Simulation summary

compound; method; remark; excess energy of B on a substitutional site over the most favorable B configuration there [eV]; energy difference between interstitial B and the most stable state of B there [eV]
boundary diffusion of B in hcp Ru along the (11-24)[1-100] symmetric tilt boundary; RPBE; the same calculation in r2SCAN missed its lab check; 1.40; 0.00